| Compound | Symmetry | Functional | Remark | Energy of mixing from TaI3Br and NbI3Br in the C2/m structure [meV/atom] |
|---|---|---|---|---|
| TaNbI6Br2 | C2 | DFT (LDA) | doubtful: it includes the strain energy of another functional's geometry | -1.675 |